With LDA, we obtain for a (010) slab of Ta2NbCN2 (Amm2) (film thickness 18.2 Å) a ⟨dNN⟩ of 2.059 Å, a film thickness t from the outermost nuclear positions of 17.24 Å and a smallest interatomic separation of 1.969 Å.
With PBE, we obtain for the (010) surface of W2TiVO8 (Cmmm) (10.3 Å film) (remark: doubtful) a ⟨dNN⟩ of 1.935 Å, a film thickness t from the outermost nuclear positions of 9.721 Å and a smallest interatomic separation of 1.810 Å.
With PBE, we obtain for a (100) slab of B27 titanium monosilicide (film thickness 6.5 Å) a ⟨dNN⟩ of 2.448 Å, a film thickness t from the outermost nuclear positions of 4.846 Å and a smallest interatomic separation of 2.380 Å.
Calculations on a sheet of BiSb7S6Se6 with rVV10 yield a ⟨dNN⟩ of 2.644 Å, a distance between the outermost atomic planes of 11.01 Å, an a of 4.000 Å, a cell parameter along the b axis of 11.35 Å, a mean Bi–neighbor distance (3 nearest neighbors) of 2.870 Å and a mean Sb–neighbor distance (3 nearest neighbors) of 2.678 Å.
Calculations on a (10-10) slab of ordered Sc0.5Ga0.5N (R-3m) (film thickness 4.5 Å) with PBEsol yield a ⟨dNN⟩ of 1.929 Å, a film thickness t from the outermost nuclear positions of 4.419 Å and a smallest interatomic separation of 1.755 Å.
Calculations on the (100) surface of LaRu2As2 (I4/mmm) (4.2 Å film) with PBEsol yield a ⟨dNN⟩ of 2.511 Å, a film thickness t from the outermost nuclear positions of 2.906 Å and a smallest interatomic separation of 2.402 Å.
Calculations on a (001) slab of ordered Hf0.5Ti0.5O2 (P2/c) (film thickness 5.1 Å) with PBE yield a ⟨dNN⟩ of 1.923 Å, a film thickness t from the outermost nuclear positions of 3.585 Å and a smallest interatomic separation of 1.814 Å.
Calculations on the (100) surface of TiO2-II (Pbcn) (6.8 Å film) with PBEsol yield a ⟨dNN⟩ of 1.833 Å, a film thickness t from the outermost nuclear positions of 6.574 Å and a smallest interatomic separation of 1.768 Å.
With PBEsol, we obtain for a (11-20) slab of TiNbN2 (P-6m2) (film thickness 7.3 Å) a ⟨dNN⟩ of 2.057 Å, a film thickness t from the outermost nuclear positions of 5.697 Å and a smallest interatomic separation of 1.941 Å.
With PBE, we obtain for the (100) surface of alpha-PbO2-type SnO2 (Pbcn) (7.2 Å film) a ⟨dNN⟩ of 2.031 Å, a film thickness t from the outermost nuclear positions of 6.972 Å and a smallest interatomic separation of 1.982 Å.
With PBEsol, we obtain for a (0001) slab of corundum vanadium sesquioxide (R-3c) (film thickness 9.5 Å) a ⟨dNN⟩ of 1.879 Å, a film thickness t from the outermost nuclear positions of 8.307 Å and a smallest interatomic separation of 1.771 Å.
Calculations on a (001) slab of η-AuSn4 (Ccce) (film thickness 6.7 Å) with PBE yield a ⟨dNN⟩ of 2.736 Å, a film thickness t from the outermost nuclear positions of 4.898 Å and a smallest interatomic separation of 2.722 Å.
With PBEsol, we obtain for a (0001) slab of Mo3TlTe3 (P63/m) (film thickness 9.1 Å) a ⟨dNN⟩ of 2.760 Å, a film thickness t from the outermost nuclear positions of 7.027 Å and a smallest interatomic separation of 2.420 Å.
Calculations on a (111) slab of Cu3Au-type PdCu3 (film thickness 10.6 Å) with PBEsol yield a ⟨dNN⟩ of 2.555 Å, a film thickness t from the outermost nuclear positions of 8.469 Å and a smallest interatomic separation of 2.532 Å.
Calculations on a (110) slab of AuIn2 (Fm-3m) (film thickness 11.8 Å) with PBE yield a ⟨dNN⟩ of 2.876 Å, a film thickness t from the outermost nuclear positions of 9.811 Å and a smallest interatomic separation of 2.831 Å.
With PBE, we obtain for the (010) surface of Ru2PAs (Pmc21) (13.0 Å film) a ⟨dNN⟩ of 2.293 Å, a film thickness t from the outermost nuclear positions of 11.68 Å and a smallest interatomic separation of 2.193 Å.